Calculated properties

We ran r²SCAN on Pd2MnGa in I4/mmm and found that its volumetric mass density is 9.64 g/cc, its E_hull (compound itself excluded from the hull) is 12 meV per atom, its cohesive energy of the solid is 4.16 eV/atom and its D(E_F) is 0.41 per eV per atom.